Calculated properties

amorphous In-Ga-Zn-O (In:Ga:Zn = 5:1:6), Zn atom (bonded to 5 O; 3.78 Å from the defect) at an O vacancy (charge 0; the missing O was bonded to 3 In; nearest metals In at 1.5 Å, In at 2.2 Å, In at 2.6 Å, In at 3.5 Å and Zn at 3.5 Å) / HSE06 on r²SCAN geometries (remark: such values missed their lab check; a learned potential made the glass; includes a lasting rearrangement of the glass) / ⁶⁷Zn C_Q -25.0 MHz
amorphous InGaZnO₄ quenched at 270 K/ps, Zn atom (bonded to 4 O; 2.30 Å from the defect) at interstitial H (charge +1; as a hydroxyl; nearest metals Zn at 2.3 Å, Zn at 2.5 Å, Ga at 2.7 Å, Ga at 3.0 Å and In at 3.0 Å) / r2SCAN (remark: such values missed their lab check; a learned potential made the glass) / ⁶⁷Zn C_Q 26.3 MHz / η_Q 0.21
non-crystalline Ga-Zn oxide of metal composition Ga:Zn = 1:5, Zn atom (bonded to 4 O and 1 H; to 4 O without the defect; 1.78 Å from the defect) at interstitial H (charge -1; as H on metal; nearest metals Zn at 1.7 Å, Zn at 1.8 Å, Zn at 2.8 Å, Zn at 3.3 Å and Zn at 3.4 Å) / r2SCAN (remark: such values missed their lab check; a learned potential made the glass; usually not the lowest form at this charge) / ⁶⁷Zn C_Q 15.0 MHz / η_Q 0.24
amorphous In-Zn oxide (In:Zn = 1:3), Zn atom (bonded to 4 O at 1.89 to 2.05 Å), defect-free, quenched sample 7 / LAK on r²SCAN geometries (remark: such values missed their lab check; a learned potential made the glass) / ⁶⁷Zn C_Q -23.2 MHz